First-principles data

compound & symmetry & case & theory & result \\
\hline
Ni$_{2}$FeV$_{3}$Si$_{3}$ & Amm2 & double counting: fixed, bands: pbesol, kelvin: 600 & PBEsol+DMFT at 600 K with a fixed double counting, paramagnetic & paramagnet's gap by DMFT 0.0 eV; mass enhancement by DMFT 1.77; electronic heat capacity coefficient γ by DMFT, per formula unit 42.8 mJ/(mol K²); paramagnet's largest lasting local moment along one axis by DMFT 0.94 μB; largest instantaneous local moment along one axis by DMFT 1.99 μB \\
Fe2Ru2CuGa7 & C2 & - & r2SCAN & density 8.75 g/cm³; energy above competing phases 186 meV/atom; cohesive energy 3.93 eV/atom; states at Fermi level 0.37 per eV per atom \\
InB & C2/m & - & the learned potential PET-MAD, at its own relaxed structure and not DFT's & volume in a learned potential, at its own relaxed structure 18.62 Å³ per atom; formation energy in a learned potential, at its own relaxed structures 0.218 eV per atom; energy above rivals in a learned potential, at its own relaxed structures 218 meV per atom \\
Ag5(HF2)2F8 & C2/m & - & r2SCAN & bulk modulus 39 GPa \\
Y9C & Cmcm & - & r2SCAN & largest atomic moment 0.47 μB; magnetisation 0.09 T; size of the spin polarisation at Fermi level 6 %; lead of parallel spins over the best other order -12 meV per magnetic atom \\
NiMgO$_{2}$ & Fd-3m & - & r2SCAN+U & calculated band gap 3.75 eV \\
Mo$_{2}$LaO$_{6}$ & P2$_{1}$ & - & r2SCAN+U, by a search for non-collinear orders & net moment with spins free to turn 0.00 μB per formula unit \\
BiY$_{2}$O$_{5}$ & P2$_{1}$ & - & r2SCAN+rVV10 & volume 14.4 Å³/atom \\
TiSn2O4 & P42/mbc & no spin & r2SCAN+rVV10 & volume 15.2 Å³/atom \\
Ca$_{4}$C$_{3}$ & R-3 & - & r2SCAN & net moment 0.00 μB/atom \\
ZnRhYSi & P2$_{1}$2$_{1}$2$_{1}$ & - & r2SCAN & net moment 0.00 μB/atom \\
Bi$_{2}$ZnAgNi & P1 & - & r2SCAN+rVV10 & volume 22.2 Å³/atom \\